Calculated properties

Task: estimate the r2SCAN result for Rh migration by the interstitial mechanism in TiB2 in P6/mmm.
Answer: Q_B(Rh, TS) from Bader charge analysis -0.77 e, Rh magnetic moment at the saddle point 0 μ_B, relaxation volume at the saddle point 24.0 Å^3, shortest Rh-B interatomic distance at the saddle point 1.95 Å and shortest Rh-Ti interatomic distance at the saddle point 2.05 Å

Q: What does r2SCAN on r2SCAN+rVV10 geometries give for a surface Rh atom (bonded to 9 Rh, and to Co of the adsorbate; level with the adsorbate-free surface's top heavy atom; one of 3 alike) beside the adsorbed product of the step Co(C5H5)(CO)* → Co(C5H5)* + CO* (earlier: CoCp(CO)2 dissociates at its bond to CO) on clean Rh(111) (surface coverage 1.01 nm⁻²) (remark: may be in another magnetic state; the product may have lower forms)?
A: The Bader charge on Rh in the ground state is -0.10 e, the Bader charge of Rh with the core hole (hole charge included) is -0.22 e and the difference between the highest and lowest initial-state Rh 3d5/2 shifts of like atoms is 0.06 eV.